Computed values

Q: What does r2SCAN meta-GGA give for the (0001) surface plane of CuIrNi6 (P-6m2)?
A: The surface energy σ is 2.07 J/m².

Q: What does r2SCAN meta-GGA give for N8Ti7Y (Fm-3m)?
A: The magnetization M is 0.00 μB per atom.

Q: What does HSE06 hybrid DFT give for Al6Ca5O24V4 (I4122)?
A: The V/N is 11.4 Å³/atom.

Q: What does r2SCAN meta-GGA give for Hf3O8Si (P-43m)?
A: The magnetization M is 0.00 μB per atom.

Task: estimate the r²SCAN+rVV10 result for the (311) surface of SnS2 (Fd-3m).
Answer: surface energy σ 0.56 J/m²

Task: estimate the r²SCAN+U result for CuNiO2 (C2/m).
Answer: magnetization M 0.00 μB per atom

Q: What does r2SCAN meta-GGA give for hafnium dinitride (I4/mcm)?
A: The bulk elastic modulus is 295 GPa.

Task: estimate the r2SCAN meta-GGA result for Li11N36Ti24 (Cmm2).
Answer: magnetization M 0.00 μB per atom

Task: estimate the r²SCAN+rVV10 result for K2Sc6Te9 (P-62m).
Answer: magnetization M 0.00 μB per atom

Task: estimate the r²SCAN+rVV10 result for Al2S10Si3Sr (P4/mcc).
Answer: E_form -1.13 eV/atom

Task: estimate the r2SCAN meta-GGA result for B9Mg2V4 (Cmcm).
Answer: modulus of elasticity in shear 203 GPa and Young's modulus 471 GPa

Task: estimate the DFT-LDA result for Sc2ZrWRu4 (R-3m).
Answer: bulk elastic modulus 222 GPa